[PBEsol+DMFT] Sr3Ti2RhO9 (strontium titanium rhodium oxide) (P-3m1), titanium-site bismuth, 1 out of 6: maximum long-time d-shell magnetic moment in the paramagnetic phase = 0.504 μ_B, largest instantaneous d-shell magnetic moment = 1.288 μ_B